Relaxed structures from a DFT study of S substituting for Si at the coincidence interface of Si-terminated NiSi2(111) with Ta-terminated WC-type TaN(0001)

They can include metastable forms and reference structures, such as a clean host or a free molecule. Learned potentials proposed many of the starting structures, and made any amorphous part.

A periodic cell (N36Ni35SSi69Ta48), relaxed in r2SCAN with the first 45 atoms held:
189
Lattice="9.52 3.2978 0 -7.616 6.5957 0 0 0 26.9676" pbc="T T T"
Si 3.81 4.396 0.139
N -1.902 5.495 21.661
N 4.791 1.666 21.769
N 1.925 2.19 21.811
N -0.964 2.732 21.757
N 6.663 3.867 21.811
N 0.955 4.912 21.769
N -4.764 6.065 21.757
N -7.614 6.595 21.839
N 5.684 6.611 21.769
N 2.842 7.132 21.811
N 0.023 7.69 21.757
N 3.81 4.396 21.869
Ta -2.245 3.911 23.131
Ta -0.358 5.991 23.131
Ta -3.103 6.585 23.131
Ta 6.404 2.234 23.228
Ta 0.64 3.231 23.228
Ta 4.386 7.724 23.228
Ta -1.256 1.156 23.312
Ta -5.983 7.106 23.312
Ta 1.533 8.225 23.312
Ta 3.572 2.708 23.351
Ta 5.392 5.034 23.351
Ta 2.467 5.447 23.351
Si -1.953 3.098 25.421
Si 5.538 3.337 25.393
Si 2.029 3.43 25.393
Si 3.864 6.422 25.393
Si -7.614 6.595 25.382
Si -3.953 6.738 25.421
Si 0.2 6.65 25.421
Ni -1.902 5.495 25.767
Ni 0.037 2.178 26.053
Ni -5.744 5.476 26.053
Ni 0.002 8.833 26.053
Ni 3.757 2.24 26.371
Ni 5.704 5.428 26.371
Ni 1.97 5.52 26.371
Si -3.798 4.416 26.811
Si -0.019 4.393 26.811
Si -1.889 7.677 26.811
Si 1.878 1.098 26.934
Si 7.633 4.372 26.934
Si 1.92 7.719 26.934
Si -1.909 5.511 1.299
Si -0.007 2.214 1.442
Si -5.723 5.517 1.438
Si 0.001 8.809 1.44
Si 3.797 2.234 1.631
Si 1.919 5.509 1.629
Si 5.693 5.503 1.627
Ni -0.053 4.401 2.245
Ni -3.814 4.47 2.235
Ni -1.866 7.683 2.238
Ni 1.862 1.097 2.306
Ni 7.643 4.399 2.299
Ni 1.898 7.751 2.301
Ni 3.807 4.419 2.451
Si -1.939 3.324 3.047
Si -0.012 0.02 3.113
Si 1.871 3.315 3.068
Si 5.729 3.296 3.073
Si -3.799 6.641 3.055
Si 0.007 6.602 3.068
Si 3.808 6.647 3.077
Si 1.877 1.13 4.633
Si -0.044 4.426 4.6
Si 7.608 4.434 4.627
Si -3.826 4.48 4.591
Si -1.878 7.713 4.594
Si 1.892 7.747 4.633
Si 3.799 4.439 4.705
Ni -1.973 3.343 5.38
Ni 1.876 3.338 5.379
Ni 5.712 3.316 5.391
Ni 0.021 6.612 5.416
Ni -3.799 6.685 5.395
Ni 3.802 6.654 5.4
Ni -0.029 0.04 5.45
Si -0.04 2.274 6.134
Si 3.792 2.269 6.219
Si -1.915 5.545 6.193
Si 1.913 5.526 6.226
Si 5.681 5.522 6.211
Si -5.699 5.554 6.151
Si -0.032 8.816 6.205
Si 5.67 3.343 7.743
Si -1.961 3.386 7.74
Si 1.886 3.378 7.726
Si 3.808 6.649 7.748
Si -0.035 0.063 7.75
Si -0.019 6.641 7.775
Si -3.791 6.672 7.756
Ni -0.024 2.315 8.391
Ni -5.7 5.548 8.426
Ni 5.661 5.536 8.535
Ni -1.916 5.564 8.485
Ni -0.074 8.864 8.516
Ni 3.786 2.301 8.561
Ni 1.917 5.522 8.572
Si 1.865 1.149 9.169
Si 7.614 4.511 9.242
Si 1.876 7.772 9.173
Si -3.759 4.479 9.412
Si -0.091 4.527 9.486
Si 3.811 4.465 9.475
Si -1.966 7.685 9.473
Si 0.029 2.308 10.649
Si -5.766 5.54 10.724
Si -0.096 8.903 10.817
Si 3.762 2.278 10.921
Si 1.903 5.542 10.929
Si 5.685 5.584 10.93
Ni 1.775 1.152 11.404
Ni 1.838 7.799 11.392
Ni 7.713 4.486 11.489
Ni -3.993 4.445 11.702
Ni 0.109 4.513 11.882
Ni 3.801 4.456 11.908
Ni -2.025 7.865 11.862
Si 1.961 3.221 12.422
Si 5.849 3.482 12.441
Si -2.009 5.546 12.368
Si -4.213 6.647 12.381
Si 3.607 6.725 12.421
Si 0.061 6.985 12.392
Si 1.929 9.854 12.357
S -1.179 2.819 12.854
Ta 1.619 8.165 14.433
Ta 1.626 0.576 14.456
Ta 3.541 2.769 14.542
Ta 8.224 4.329 14.493
Ta 2.546 5.433 14.535
Ta 0.592 3.279 14.586
Ta -2.314 3.877 14.59
Ta -5.036 4.432 14.574
Ta 5.351 4.961 14.557
Ta -0.304 5.975 14.615
Ta -3.127 6.66 14.616
Ta -1.253 8.737 14.574
N 1.916 9.876 15.936
N 1.922 2.206 15.989
N -0.979 2.719 16.012
N 6.649 3.828 15.996
N 3.812 4.393 16.022
N 0.968 4.918 16.045
N -4.756 6.079 16.016
N 2.875 7.118 15.976
N 0.035 7.665 16.011
N 4.776 1.665 16.055
N -1.905 5.483 16.059
N 5.701 6.587 16.051
Ta 8.253 4.381 17.433
Ta -6.029 7.144 17.427
Ta 1.599 8.237 17.422
Ta 3.494 2.747 17.462
Ta 0.637 3.282 17.455
Ta -2.225 3.834 17.46
Ta 5.397 4.937 17.462
Ta 2.546 5.489 17.458
Ta -0.306 6.035 17.461
Ta -3.172 6.597 17.466
Ta 4.44 7.695 17.452
Ta -1.256 8.788 17.457
N 4.765 1.659 18.901
N 1.911 2.189 18.902
N -0.949 2.728 18.891
N 6.669 3.847 18.905
N 3.811 4.393 18.918
N 0.967 4.933 18.901
N -1.9 5.491 18.884
N -4.77 6.048 18.892
N 5.702 6.585 18.9
N 2.854 7.139 18.899
N 0.018 7.696 18.891
N 1.908 9.887 18.89
Ta 6.359 2.207 20.348
Ta 0.643 3.281 20.348
Ta -2.226 3.835 20.314
Ta -0.302 6.04 20.314
Ta -3.175 6.604 20.315
Ta 4.43 7.694 20.347
Ta 1.586 0.55 20.359
Ta 3.498 2.751 20.38
Ta 8.252 4.389 20.36
Ta 5.39 4.945 20.381
Ta 2.544 5.486 20.379
Ta 1.595 8.242 20.358

A periodic cell (N36Ni35SSi69Ta48), relaxed in r2SCAN with the first 45 atoms held:
189
Lattice="9.52 3.2978 0 -7.616 6.5957 0 0 0 26.9676" pbc="T T T"
Si 3.81 4.396 0.139
N -1.902 5.495 21.661
N 4.791 1.666 21.769
N 1.925 2.19 21.811
N -0.964 2.732 21.757
N 6.663 3.867 21.811
N 0.955 4.912 21.769
N -4.764 6.065 21.757
N -7.614 6.595 21.839
N 5.684 6.611 21.769
N 2.842 7.132 21.811
N 0.023 7.69 21.757
N 3.81 4.396 21.869
Ta -2.245 3.911 23.131
Ta -0.358 5.991 23.131
Ta -3.103 6.585 23.131
Ta 6.404 2.234 23.228
Ta 0.64 3.231 23.228
Ta 4.386 7.724 23.228
Ta -1.256 1.156 23.312
Ta -5.983 7.106 23.312
Ta 1.533 8.225 23.312
Ta 3.572 2.708 23.351
Ta 5.392 5.034 23.351
Ta 2.467 5.447 23.351
Si -1.953 3.098 25.421
Si 5.538 3.337 25.393
Si 2.029 3.43 25.393
Si 3.864 6.422 25.393
Si -7.614 6.595 25.382
Si -3.953 6.738 25.421
Si 0.2 6.65 25.421
Ni -1.902 5.495 25.767
Ni 0.037 2.178 26.053
Ni -5.744 5.476 26.053
Ni 0.002 8.833 26.053
Ni 3.757 2.24 26.371
Ni 5.704 5.428 26.371
Ni 1.97 5.52 26.371
Si -3.798 4.416 26.811
Si -0.019 4.393 26.811
Si -1.889 7.677 26.811
Si 1.878 1.098 26.934
Si 7.633 4.372 26.934
Si 1.92 7.719 26.934
Si -1.903 5.496 1.299
Si -0.003 2.192 1.438
Si -5.715 5.502 1.438
Si 0.009 8.793 1.437
Si 3.804 2.216 1.628
Si 1.924 5.49 1.628
Si 5.699 5.482 1.628
Ni -3.804 4.449 2.232
Ni -0.046 4.371 2.235
Ni -1.857 7.667 2.234
Ni 1.869 1.081 2.304
Ni 7.65 4.375 2.303
Ni 1.908 7.733 2.304
Ni 3.81 4.396 2.448
Si -1.931 3.297 3.046
Si -3.792 6.619 3.045
Si 0.016 6.57 3.047
Si 1.878 3.292 3.075
Si 5.733 3.275 3.074
Si -7.615 6.595 3.116
Si 3.82 6.622 3.074
Si 1.895 1.097 4.632
Si -3.811 4.439 4.585
Si -0.033 4.37 4.586
Si 7.625 4.388 4.631
Si -1.862 7.677 4.586
Si 1.909 7.705 4.633
Si 3.81 4.396 4.7
Ni -1.961 3.294 5.379
Ni 1.889 3.302 5.397
Ni 5.718 3.28 5.396
Ni 0.033 6.547 5.379
Ni -3.78 6.647 5.377
Ni 3.822 6.607 5.396
Ni 0.001 -0.001 5.461
Si -0.025 2.233 6.148
Si -5.667 5.503 6.147
Si -0.015 8.753 6.149
Si 3.802 2.222 6.222
Si -1.903 5.496 6.18
Si 1.931 5.49 6.223
Si 5.696 5.477 6.223
Si -1.938 3.317 7.733
Si 1.898 3.334 7.745
Si 5.683 3.274 7.745
Si -3.773 6.615 7.732
Si 0 6.555 7.733
Si 3.843 6.582 7.745
Si 1.903 9.892 7.752
Ni -0.011 2.273 8.418
Ni -5.641 5.468 8.416
Ni -0.062 8.746 8.42
Ni -1.904 5.495 8.477
Ni 3.791 2.23 8.576
Ni 1.941 5.496 8.576
Ni 5.693 5.463 8.578
Si 1.864 1.071 9.184
Si 7.661 4.376 9.187
Si 1.899 7.744 9.184
Si -3.699 4.389 9.442
Si -0.048 4.495 9.441
Si -1.968 7.601 9.444
Si 3.807 4.396 9.454
Si 0.024 2.33 10.711
Si -5.611 5.406 10.709
Si -0.134 8.748 10.712
Si 3.755 2.206 10.93
Si 5.728 5.446 10.932
Si 1.933 5.537 10.93
Ni 1.771 1.034 11.414
Ni 7.738 4.311 11.418
Ni 1.911 7.844 11.414
Ni -3.791 4.254 11.832
Ni 0.109 4.485 11.832
Ni -2.041 7.745 11.835
Ni 3.804 4.398 11.873
Si -1.687 3.013 12.377
Si 1.923 3.124 12.434
Si 5.843 3.4 12.435
Si -4.168 6.543 12.38
Si 3.642 6.665 12.436
Si 0.132 6.931 12.379
Si -1.906 5.494 12.467
S 9.518 3.296 12.68
Ta 1.626 0.605 14.445
Ta 8.185 4.401 14.447
Ta 1.617 8.182 14.445
Ta 3.542 2.785 14.553
Ta 0.583 3.313 14.58
Ta -2.301 3.867 14.627
Ta -5.034 4.435 14.578
Ta 5.34 4.971 14.555
Ta 2.548 5.434 14.555
Ta -0.294 5.963 14.626
Ta -3.111 6.655 14.626
Ta -1.255 8.74 14.579
N -7.614 6.595 15.914
N 1.914 2.219 15.983
N -0.987 2.725 16.013
N 6.644 3.842 15.983
N 3.81 4.396 16.034
N -4.758 6.089 16.012
N 2.873 7.128 15.982
N 0.04 7.673 16.012
N 4.774 1.672 16.057
N 0.968 4.924 16.058
N -1.902 5.496 16.078
N 5.688 6.593 16.058
Ta 1.582 0.556 17.422
Ta 8.249 4.387 17.422
Ta 1.599 8.245 17.422
Ta 3.491 2.751 17.464
Ta 0.633 3.285 17.456
Ta -2.226 3.84 17.469
Ta -5.083 4.406 17.455
Ta 5.394 4.943 17.465
Ta 2.545 5.495 17.465
Ta -0.306 6.043 17.469
Ta -3.173 6.604 17.469
Ta -1.255 8.796 17.455
N 4.765 1.664 18.903
N 1.909 2.192 18.902
N -0.95 2.73 18.892
N 6.669 3.851 18.902
N 3.81 4.396 18.92
N 0.966 4.935 18.903
N -1.902 5.495 18.888
N -4.773 6.054 18.892
N -7.614 6.595 18.885
N 5.699 6.59 18.903
N 2.852 7.145 18.901
N 0.017 7.703 18.892
Ta 6.359 2.209 20.349
Ta 0.642 3.282 20.349
Ta -2.227 3.837 20.316
Ta -0.303 6.043 20.316
Ta -3.175 6.607 20.316
Ta 4.429 7.697 20.348
Ta 1.585 0.552 20.358
Ta 3.498 2.753 20.381
Ta 8.251 4.391 20.358
Ta 5.389 4.947 20.381
Ta 2.544 5.488 20.381
Ta 1.594 8.245 20.358

A periodic cell (N36Ni35SSi69Ta48), relaxed in r2SCAN with the first 45 atoms held:
189
Lattice="9.52 3.2978 0 -7.616 6.5957 0 0 0 26.9676" pbc="T T T"
Si 3.81 4.396 0.139
N -1.902 5.495 21.661
N 4.791 1.666 21.769
N 1.925 2.19 21.811
N -0.964 2.732 21.757
N 6.663 3.867 21.811
N 0.955 4.912 21.769
N -4.764 6.065 21.757
N -7.614 6.595 21.839
N 5.684 6.611 21.769
N 2.842 7.132 21.811
N 0.023 7.69 21.757
N 3.81 4.396 21.869
Ta -2.245 3.911 23.131
Ta -0.358 5.991 23.131
Ta -3.103 6.585 23.131
Ta 6.404 2.234 23.228
Ta 0.64 3.231 23.228
Ta 4.386 7.724 23.228
Ta -1.256 1.156 23.312
Ta -5.983 7.106 23.312
Ta 1.533 8.225 23.312
Ta 3.572 2.708 23.351
Ta 5.392 5.034 23.351
Ta 2.467 5.447 23.351
Si -1.953 3.098 25.421
Si 5.538 3.337 25.393
Si 2.029 3.43 25.393
Si 3.864 6.422 25.393
Si -7.614 6.595 25.382
Si -3.953 6.738 25.421
Si 0.2 6.65 25.421
Ni -1.902 5.495 25.767
Ni 0.037 2.178 26.053
Ni -5.744 5.476 26.053
Ni 0.002 8.833 26.053
Ni 3.757 2.24 26.371
Ni 5.704 5.428 26.371
Ni 1.97 5.52 26.371
Si -3.798 4.416 26.811
Si -0.019 4.393 26.811
Si -1.889 7.677 26.811
Si 1.878 1.098 26.934
Si 7.633 4.372 26.934
Si 1.92 7.719 26.934
Si -1.904 5.496 1.295
Si 0 2.195 1.436
Si -5.716 5.501 1.436
Si 0.006 8.793 1.436
Si 3.801 2.217 1.629
Si 1.924 5.493 1.627
Si 5.7 5.479 1.626
Ni -3.804 4.446 2.222
Ni -0.047 4.378 2.231
Ni -1.862 7.664 2.23
Ni 1.868 1.078 2.302
Ni 7.656 4.377 2.297
Ni 1.903 7.735 2.303
Ni 3.809 4.399 2.452
Si -1.929 3.3 3.04
Si -3.794 6.612 3.039
Si 0.011 6.574 3.048
Si 1.874 3.292 3.066
Si 5.738 3.276 3.06
Si -7.615 6.594 3.12
Si 3.818 6.629 3.068
Si 1.892 1.088 4.629
Si -3.808 4.435 4.572
Si -0.032 4.379 4.582
Si 7.635 4.391 4.624
Si -1.868 7.675 4.581
Si 1.904 7.708 4.631
Si 3.81 4.4 4.702
Ni -1.954 3.297 5.368
Ni 1.882 3.296 5.38
Ni 5.733 3.28 5.371
Ni -3.786 6.63 5.367
Ni 0.026 6.558 5.384
Ni 3.821 6.622 5.387
Ni 1.906 9.888 5.468
Si -0.028 2.229 6.149
Si 3.811 2.216 6.176
Si -5.669 5.506 6.171
Si -1.905 5.494 6.183
Si 1.929 5.49 6.196
Si 5.696 5.481 6.195
Si -0.014 8.759 6.17
Si -1.941 3.319 7.722
Si 1.898 3.321 7.721
Si 5.705 3.284 7.713
Si -3.767 6.602 7.722
Si 0 6.552 7.74
Si 3.836 6.601 7.733
Si 1.9 9.889 7.766
Ni -0.017 2.257 8.42
Ni 3.82 2.229 8.479
Ni -5.652 5.489 8.466
Ni -1.902 5.489 8.487
Ni 1.948 5.482 8.518
Ni 5.68 5.474 8.523
Ni -0.054 8.755 8.462
Si 1.899 1.115 9.179
Si 7.625 4.396 9.173
Si 1.898 7.707 9.171
Si -3.719 4.387 9.443
Si 3.793 4.385 9.439
Si -0.022 4.465 9.432
Si -1.949 7.608 9.448
Si -0.021 2.22 10.704
Si 3.833 2.185 10.807
Si -5.687 5.433 10.76
Si -0.092 8.767 10.774
Si 1.921 5.507 10.897
Si 5.699 5.469 10.882
Ni 1.82 1.037 11.415
Ni 7.639 4.334 11.392
Ni 1.898 7.786 11.386
Ni -3.85 4.252 11.819
Ni 3.835 4.443 11.814
Ni 0.063 4.488 11.773
Ni -2.006 7.746 11.863
Si 1.854 9.868 12.333
Si -1.65 2.986 12.388
Si 5.812 3.399 12.434
Si -4.147 6.477 12.357
Si 3.604 6.655 12.443
Si 0.16 6.886 12.369
Si -1.91 5.466 12.478
S 1.994 2.631 12.864
Ta 1.613 0.606 14.446
Ta 8.189 4.382 14.424
Ta 1.614 8.194 14.427
Ta 5.338 4.968 14.546
Ta 3.583 2.785 14.598
Ta 0.555 3.325 14.593
Ta -2.306 3.859 14.625
Ta -5.038 4.437 14.578
Ta 2.535 5.458 14.57
Ta -0.293 5.971 14.631
Ta -3.117 6.644 14.621
Ta -1.241 8.737 14.581
N -7.614 6.594 15.909
N 1.909 2.214 15.99
N -0.98 2.731 16.017
N 6.647 3.843 15.979
N 3.812 4.408 16.047
N -4.761 6.084 16.012
N 2.873 7.128 15.979
N 0.036 7.674 16.019
N 4.778 1.665 16.067
N 0.963 4.927 16.065
N -1.906 5.495 16.074
N 5.687 6.591 16.059
Ta 1.581 0.556 17.423
Ta 8.251 4.387 17.418
Ta 1.598 8.247 17.42
Ta 3.493 2.752 17.477
Ta 0.633 3.287 17.462
Ta -2.227 3.841 17.469
Ta -5.084 4.405 17.455
Ta 5.397 4.944 17.466
Ta 2.544 5.495 17.47
Ta -0.309 6.046 17.472
Ta -3.175 6.603 17.469
Ta -1.255 8.796 17.458
N 0.001 0 18.886
N 4.765 1.662 18.907
N 1.908 2.191 18.905
N -0.951 2.73 18.893
N 6.67 3.852 18.902
N 3.811 4.398 18.925
N 0.966 4.937 18.907
N -1.903 5.495 18.889
N -4.773 6.053 18.893
N 5.699 6.59 18.903
N 2.851 7.146 18.902
N 0.017 7.703 18.893
Ta 6.359 2.21 20.349
Ta -2.228 3.837 20.316
Ta -0.303 6.044 20.317
Ta -3.176 6.606 20.317
Ta 4.429 7.697 20.349
Ta 1.585 0.552 20.359
Ta 3.498 2.753 20.384
Ta 0.642 3.283 20.35
Ta 8.251 4.391 20.358
Ta 5.389 4.947 20.382
Ta 2.543 5.489 20.383
Ta 1.594 8.246 20.358

A periodic cell (N36Ni35SSi69Ta48), relaxed in r2SCAN with the first 45 atoms held:
189
Lattice="9.52 3.2978 0 -7.616 6.5957 0 0 0 26.9676" pbc="T T T"
Si 3.81 4.396 0.139
N -1.902 5.495 21.661
N 4.791 1.666 21.769
N 1.925 2.19 21.811
N -0.964 2.732 21.757
N 6.663 3.867 21.811
N 0.955 4.912 21.769
N -4.764 6.065 21.757
N -7.614 6.595 21.839
N 5.684 6.611 21.769
N 2.842 7.132 21.811
N 0.023 7.69 21.757
N 3.81 4.396 21.869
Ta -2.245 3.911 23.131
Ta -0.358 5.991 23.131
Ta -3.103 6.585 23.131
Ta 6.404 2.234 23.228
Ta 0.64 3.231 23.228
Ta 4.386 7.724 23.228
Ta -1.256 1.156 23.312
Ta -5.983 7.106 23.312
Ta 1.533 8.225 23.312
Ta 3.572 2.708 23.351
Ta 5.392 5.034 23.351
Ta 2.467 5.447 23.351
Si -1.953 3.098 25.421
Si 5.538 3.337 25.393
Si 2.029 3.43 25.393
Si 3.864 6.422 25.393
Si -7.614 6.595 25.382
Si -3.953 6.738 25.421
Si 0.2 6.65 25.421
Ni -1.902 5.495 25.767
Ni 0.037 2.178 26.053
Ni -5.744 5.476 26.053
Ni 0.002 8.833 26.053
Ni 3.757 2.24 26.371
Ni 5.704 5.428 26.371
Ni 1.97 5.52 26.371
Si -3.798 4.416 26.811
Si -0.019 4.393 26.811
Si -1.889 7.677 26.811
Si 1.878 1.098 26.934
Si 7.633 4.372 26.934
Si 1.92 7.719 26.934
Si -1.87 5.499 1.296
Si 0.035 2.196 1.438
Si -5.677 5.5 1.438
Si 0.045 8.799 1.438
Si 3.849 2.219 1.625
Si 1.963 5.494 1.631
Si 5.74 5.485 1.625
Ni -3.756 4.448 2.238
Ni -0.007 4.377 2.233
Ni -1.813 7.67 2.235
Ni 1.922 1.083 2.294
Ni 7.694 4.384 2.299
Ni 1.947 7.738 2.305
Ni 3.857 4.398 2.449
Si -3.738 6.62 3.044
Si 0.063 6.572 3.05
Si -1.876 3.3 3.059
Si 1.923 3.294 3.062
Si 5.786 3.282 3.069
Si -7.56 6.606 3.101
Si 3.868 6.627 3.067
Si 1.994 1.105 4.618
Si -3.717 4.438 4.59
Si 0.047 4.38 4.585
Si 7.717 4.4 4.626
Si -1.773 7.682 4.588
Si 1.99 7.719 4.629
Si 3.899 4.402 4.699
Ni -1.857 3.293 5.407
Ni 1.969 3.308 5.373
Ni 5.819 3.288 5.389
Ni -7.51 6.622 5.432
Ni -3.678 6.646 5.381
Ni 0.124 6.554 5.389
Ni 3.906 6.62 5.381
Si -5.574 5.516 6.125
Si 0.104 8.772 6.122
Si 0.087 2.237 6.182
Si 3.897 2.233 6.19
Si -1.797 5.497 6.193
Si 2.028 5.487 6.212
Si 5.788 5.485 6.211
Si 2.024 3.334 7.721
Si 5.834 3.281 7.733
Si -7.461 6.626 7.729
Si -3.62 6.622 7.739
Si 0.134 6.556 7.746
Si 3.96 6.585 7.722
Si -1.791 3.314 7.761
Ni -5.516 5.486 8.385
Ni 0.134 8.779 8.382
Ni 3.927 2.249 8.505
Ni 0.153 2.265 8.486
Ni -1.753 5.493 8.5
Ni 2.079 5.479 8.553
Ni 5.805 5.471 8.554
Si 2.055 1.087 9.207
Si 7.783 4.394 9.172
Si 2.043 7.718 9.151
Si -1.76 7.679 9.334
Si -3.572 4.39 9.411
Si 3.95 4.379 9.474
Si 0.109 4.479 9.506
Si -5.509 5.437 10.619
Si 0.214 8.824 10.684
Si 0.229 2.267 10.795
Si 3.987 2.216 10.906
Si 2.107 5.503 10.912
Si 5.893 5.458 10.914
Ni 7.885 4.371 11.393
Ni 2.148 7.764 11.384
Ni 2.031 1.013 11.45
Ni -1.64 7.935 11.581
Ni -3.547 4.244 11.793
Ni 0.381 4.415 11.912
Ni 3.979 4.408 11.915
Si 0.351 6.913 12.338
Si -1.442 3.019 12.432
Si 2.106 3.099 12.435
Si 6.067 3.445 12.437
Si -7.51 6.568 12.365
Si 3.898 6.648 12.394
S -2.283 6.033 12.527
Si -4.62 6.06 12.721
Ta 8.184 4.382 14.418
Ta 1.577 0.594 14.513
Ta 0.567 3.303 14.537
Ta 2.53 5.452 14.493
Ta -0.341 5.986 14.539
Ta 1.599 8.192 14.469
Ta 3.512 2.765 14.584
Ta -2.331 3.845 14.601
Ta 5.34 4.958 14.551
Ta 4.438 7.685 14.639
Ta -1.268 8.741 14.577
Ta -3.183 6.682 14.686
N 1.886 9.885 15.944
N 1.89 2.222 16.008
N -1.002 2.731 15.986
N 6.634 3.836 15.979
N 3.789 4.398 16.021
N 0.939 4.931 15.999
N 2.837 7.116 16.008
N 0.022 7.668 15.991
N 4.755 1.669 16.087
N -1.927 5.495 16.055
N -4.783 6.074 16.052
N 5.688 6.577 16.065
Ta 1.564 0.555 17.447
Ta 0.616 3.292 17.44
Ta 8.236 4.388 17.419
Ta -0.323 6.041 17.442
Ta 1.579 8.241 17.429
Ta 6.346 2.2 17.457
Ta 3.474 2.754 17.474
Ta -2.238 3.839 17.459
Ta 5.381 4.939 17.465
Ta 2.525 5.491 17.45
Ta -3.187 6.603 17.49
Ta 4.422 7.695 17.475
N 4.756 1.665 18.912
N 1.895 2.196 18.907
N -0.96 2.732 18.886
N 9.507 3.296 18.893
N 6.66 3.851 18.902
N 3.797 4.398 18.921
N 0.952 4.937 18.889
N -1.906 5.491 18.883
N -4.785 6.051 18.905
N 5.693 6.586 18.906
N 2.838 7.139 18.905
N 0.004 7.698 18.888
Ta 6.354 2.209 20.349
Ta 0.635 3.284 20.344
Ta -2.232 3.836 20.314
Ta -0.308 6.042 20.31
Ta -3.18 6.606 20.321
Ta 1.578 0.553 20.365
Ta 3.492 2.754 20.384
Ta 8.245 4.392 20.358
Ta 5.384 4.946 20.381
Ta 2.537 5.488 20.378
Ta 4.424 7.695 20.353
Ta 1.587 8.244 20.36
